formula & space group & method & formation energy from the elements [eV/atom] \\
\hline
FeRu$_6$Sn$_{14}$ & Im-3m & r²SCAN & -0.07 \\